Computed values

According to ωB97X-D3(BJ), gaseous Cr(CO)4(PF3)⁻ (doublet, anion of: tetracarbonyl(trifluorophosphine)chromium) has a Hirshfeld charge on the Cr atom of 0.08 e, a Hirshfeld charge on each carbonyl ligand of -0.22 e, a Hirshfeld charge on the trifluorophosphine ligand of -0.24 e, a Hirshfeld spin population on the Cr atom of 0.41, a Hirshfeld spin population on each carbonyl ligand of 0.15 and a Hirshfeld spin population on the trifluorophosphine ligand of -0.01.